DFT results

When K2PdBr2Cl2 in Pmm2, orthorhombic is calculated with r2SCAN+rVV10 shifted to the HSE06 gap, the static refractive index n(0) is 1.79, the ε_inf is 3.20, the refractive index at 589 nm is 1.84, the Δn (long-wavelength limit) is 0.242, the Δn at 589 nm is 0.292 and the direct optical absorption onset E_onset at 1 μm⁻¹ is 3.58 eV. We ran r2SCAN+rVV10 shifted to the HSE06 gap on C11H13N3O3 in P21, monoclinic and found that its static refractive index n(0) is 1.79, its ε_inf is 3.19, its refractive index at 589 nm is 1.85, its Δn (long-wavelength limit) is 0.347, its Δn at 589 nm is 0.415 and its V-number is 17. When Fe4OF7 in Cm, monoclinic is calculated with r2SCAN+U shifted to the HSE06 gap, the static refractive index n(0) is 1.68, the ε_inf is 2.83, the refractive index at 589 nm is 1.74, the Δn (long-wavelength limit) is 0.186, the Δn at 589 nm is 0.262 and the direct optical absorption onset E_onset at 1 μm⁻¹ is 3.09 eV. When K3Na(NO3)2 in P-3m1, trigonal is calculated with r2SCAN shifted to the HSE06 gap, the static refractive index n(0) is 1.57, the ε_inf is 2.48, the refractive index at 589 nm is 1.62, the Δn (long-wavelength limit) is 0.109, the Δn at 589 nm is 0.101 and the V-number is 12. When Bi4MnS7 in C2/m, monoclinic is calculated with r2SCAN shifted to the HSE06 gap, the static refractive index n(0) is 3.28, the ε_inf is 10.7, the refractive index at 589 nm is 3.90, the Δn (long-wavelength limit) is 0.377, the Δn at 589 nm is 0.614 and the direct optical absorption onset E_onset at 1 μm⁻¹ is 2.18 eV. When manganese(III) fluoride in P-1, triclinic is calculated with r2SCAN+U shifted to the HSE06 gap, the static refractive index n(0) is 1.76, the ε_inf is 3.09, the refractive index at 589 nm is 1.93, the Δn (long-wavelength limit) is 0.159, the Δn at 589 nm is 0.331 and the direct optical absorption onset E_onset at 1 μm⁻¹ is 2.29 eV. We ran r2SCAN+rVV10 shifted to the HSE06 gap on C14H15N5O6 in Pc, monoclinic and found that its static refractive index n(0) is 1.86, its ε_inf is 3.45, its refractive index at 589 nm is 2.06, its Δn (long-wavelength limit) is 0.663, its Δn at 589 nm is 1.084 and its direct optical absorption onset E_onset at 1 μm⁻¹ is 2.61 eV. We ran r2SCAN shifted to the HSE06 gap on Ag3SnF7 in Cm, monoclinic and found that its static refractive index n(0) is 1.66, its ε_inf is 2.75, its refractive index at 589 nm is 1.69, its Δn (long-wavelength limit) is 0.018, its Δn at 589 nm is 0.017 and its V-number is 30. We ran r2SCAN+U+rVV10 shifted to the HSE06 gap on KMnBrCl2 in P4/mmm, tetragonal and found that its static refractive index n(0) is 1.78, its ε_inf is 3.16, its refractive index at 589 nm is 1.81, its Δn (long-wavelength limit) is 0.032, its Δn at 589 nm is 0.038 and its V-number is 32. We ran r2SCAN+U shifted to the HSE06 gap on BaNi(SeO3)2 in Pnma and found that its static refractive index n(0) is 1.89, its ε_inf is 3.56, its refractive index at 589 nm is 1.92, its Δn (long-wavelength limit) is 0.082, its Δn at 589 nm is 0.088 and its V-number is 37. We ran r2SCAN shifted to the HSE06 gap with spin–orbit coupling on Ba4BiAsCl2 in P2/m, monoclinic and found that its static refractive index n(0) is 2.58, its ε_inf is 6.65, its refractive index at 589 nm is 2.78, its Δn (long-wavelength limit) is 0.047, its Δn at 589 nm is 0.394 and its direct optical absorption onset E_onset at 1 μm⁻¹ is 1.08 eV. When Sr2AgCuSe2F2 in P-4m2, tetragonal is calculated with r2SCAN shifted to the HSE06 gap, the static refractive index n(0) is 2.29, the ε_inf is 5.23, the refractive index at 589 nm is 2.46, the Δn (long-wavelength limit) is 0.065, the Δn at 589 nm is 0.156 and the direct optical absorption onset E_onset at 1 μm⁻¹ is 2.23 eV.